{"formula": "bare amorphous InGaZnO4", "case": "surface O atom (bonded to 2 Ga, and to Ti of the adsorbate; 0.2 Å below the adsorbate-free surface's top heavy atom) beside intact adsorbed Ti(NMe2)4, coverage 0.86 per nm²", "xc": "r2SCAN+rVV10", "remark": "one small patch, and a learned potential made the glass; at best metastable, as a reacted form is lower", "minimum O–Ga bond length [angstrom]": 1.84, "maximum bond distance r_max(O–Ga) [angstrom]": 2.09, "distance from surface O to the bonded Ti atom of the adsorbate [angstrom]": 2.00}